formula	space group	system	functional	ionization potential [eV]
ReSTe	P-1	atomically thin sheet, 2L	TASK	5.02